DFT results

Q: What does r2SCAN+rVV10 give for the band of the Si-O stretch of OH bonded to Si (mixed with the motion of the slab's own bonds; bend of OH bonded to Si; the 2nd highest in wavenumber of 3 such; 2 modes per cell) at the reacting site after the step O-H* + HfCl4 → O-HfCl3* + HCl on hydroxylated α-quartz SiO2(10-10) with 7.6 vicinal Si–OH per nm² (1.3 nm² surface cell) (remark: such values missed their lab check in r2SCAN+rVV10; the product may have lower forms; less sure, as it couples to atoms that were held)?
A: The intensity-weighted mean harmonic frequency is 932 cm⁻¹ and the harmonic band position after H → D exchange is 894 cm⁻¹.